First-principles data

Compound	Method	Remark	Energy of adsorption from the free atom (negative for stable adsorption) [eV]
isolated Co atom on Cu(111) precovered with 1/4 monolayer of S	PBEsol	the same calculation in r2SCAN+rVV10 missed its lab check on metal adatoms; the added element's arrangement is assumed	-4.912
a single Mo adatom on W(110) with Si in a quarter of its top layer	RPBE	the same calculation in r2SCAN+rVV10 missed its lab check on metal adatoms; the added element's arrangement is assumed	-4.706
single Cu adatom on Mo(110) with 0.25 ML Sn substituted into the top layer	r²SCAN+rVV10	this method missed its lab check on metal adatoms; the added element's arrangement is assumed	-3.459
Mo adatom on Zr(0001)	r²SCAN+rVV10	this method missed its lab check on metal adatoms; functionals disagree on its spin; the slab's magnetism may be an artefact	-3.790
a single Cu adatom on one layer of pseudomorphic Cu on Ir(111)	RPBE	the same calculation in r2SCAN+rVV10 missed its lab check on metal adatoms; the added element's arrangement is assumed	-2.509
lone Mo adatom on 3% biaxially compressed Ta(110)	PBEsol	the same calculation in r2SCAN+rVV10 missed its lab check on metal adatoms	-5.760
single Cu adatom on Ru(0001) with 0.25 ML Pb substituted into the top layer	r²SCAN+rVV10	this method missed its lab check on metal adatoms; the slab's magnetism may be an artefact; the added element's arrangement is assumed	-3.301
Rh self-adatom on Rh(111) with 25 at.% Co in the outermost layer	PBEsol	the same calculation in r2SCAN+rVV10 missed its lab check on metal adatoms; the program warned about an electronic state; the added element's arrangement is assumed	-5.283